Simulation summary

interstitial H near the interface of SiO$_{2}$ on the polar faces of GaN, 2.2 Å into GaN from interface 2, N face (000-1) of GaN against SiO$_{2}$, bonded to 1 N at charge +1 and to 3 Ga at charge -1 | TASK (remark: one site in one model; the same calculation in HSE06 missed its lab check) | (+1/-1) charge transition level above the VBM of GaN 2.59 eV